Formula, Symmetry, Theory, Largest local spin magnetic moment μ_spin [Bohr magnetons]
trigonal NiSrBaF₆, No. 156, WC, 1.678
triclinic MoZrHfO₆, No. 1, PBEsol, 1.626